Computed values

Compound	System	Method	Lattice constant a [Å]	Unit cell dimension c [Å]	⟨dNN⟩ at the dopant site [Å]	Atomic volume change ΔΩ/Ω0 [%]
tetragonal KHF2	O(F) center, substituted fraction x = 1/16	r2SCAN	5.615	6.782	1.058	0.806